{"compound": "Pb₄Ti₂Sb₂O₁₃", "space_group": "Imm2, orthorhombic", "method": "PBE", "average volume per atom [A^3/atom]": 14.0}
{"compound": "intermetallic MnPd", "space_group": "R3̄m, rhombohedral", "method": "PBEsol", "remark": "not the ground state", "formation energy [eV atom⁻¹]": 0.10}
{"compound": "cubic tin(II) telluride", "method": "LDA", "crystallographic density Dx [g/cm^3]": 6.744, "nearest-neighbor distance averaged over all atoms [Å]": 3.118, "a-axis lattice constant [Å]": 6.237, "⟨dNN⟩ (Te site, 6-fold coordination) [Å]": 3.118, "measured": "density 6.45 g/cm³ (cubic), a = 6.298 Å (cubic)"}
{"compound": "HfZr₂S₅Se", "space_group": "P3m1, trigonal", "system": "[11̄00]–[112̄0] shear strain: +6.75%", "method": "PET-OMat-S+D3(BJ) (machine-learned potential)", "total energy per atom referenced to zero strain [meV atom⁻¹]": 16.12, "tangential stress [GPa]": 3.528}
{"compound": "intermetallic NbMnCoAl", "space_group": "F4̄3m, cubic", "system": "biaxially strained by -1% in the (001) plane", "method": "PBEsol0", "remark": "doubtful: the step to a band edge, which was taken from another method's bands, may not hold here", "calculated energy band gap [eV]": 1.83}
{"compound": "InGaAl2O6", "space_group": "R3", "system": "at 4 GPa", "method": "PBE", "calculated energy band gap [eV]": 3.16}
{"compound": "CrNbS₄ (chromium niobium sulfide)", "space_group": "P6̄m2, hexagonal", "system": "biaxially strained by -0.5% in the (0001) plane", "method": "rVV10", "remark": "doubtful", "a-axis lattice constant [Å]": 3.221, "lattice parameter c [Å]": 12.15, "crystallographic density Dx [g/cm^3]": 4.156, "nearest-neighbor distance averaged over all atoms [Å]": 2.412, "d_min(Nb–first shell) [Å]": 2.471, "longest Nb–neighbour distance in the first coordination sphere [Å]": 2.471}
{"compound": "Rb", "space_group": "Im-3m", "method": "PBEsol", "near-Fermi-level density of states (DOS, window half-width ≈ 0.2 eV) [states/eV per atom]": 0.891, "average Fermi velocity [10⁵ m/s]": 7.336, "G_Hill [GPa]": 0.94, "E_VRH [GPa]": 2.57, "elastic constant C11 [GPa]": 3.36, "elastic constant C12 [GPa]": 2.82, "measured": "shear modulus 0.91 GPa (bcc, 298 K), Young's modulus 2.35 GPa (bcc, 300 K, annealed), C11 3 GPa (bcc, 298 K), C12 2.5 GPa (cubic, single crystal, 170 K)"}
{"compound": "intermetallic ThAu", "space_group": "Cmcm, orthorhombic", "method": "r²SCAN+D4", "near-Fermi-level density of states (DOS, window half-width ≈ 0.2 eV) [states/eV per atom]": 1.028, "average Fermi velocity [10⁵ m/s]": 3.339}
{"compound": "GaSbSe₃", "system": "sheet, biaxial in-plane strain ε = +2%", "method": "LDA", "remark": "doubtful", "near-Fermi-level density of states (DOS, window half-width ≈ 0.2 eV) [states/eV per atom]": 0.255}
{"compound": "AlPN₂", "system": "sheet, biaxial in-plane strain ε = -0.8%", "method": "r2SCAN", "VBM depth below vacuum [eV]": 6.32}
{"compound": "intermetallic Ni₃Au₄", "space_group": "Cm, monoclinic", "system": "non-spin-polarized", "method": "WC", "calculated energy band gap [eV]": 0.00}